{"formula": "C", "sg": "Fd-3m", "case": "Nb on C's site, charge +1, Nb relaxed off the site", "xc": "r²SCAN", "Nb displacement from the ideal lattice site [Å]": 0.52}
{"formula": "beta-Si3N4", "case": "Nb_Si, charge state +1", "xc": "r²SCAN", "Nb displacement from the ideal lattice site [Å]": 0.12}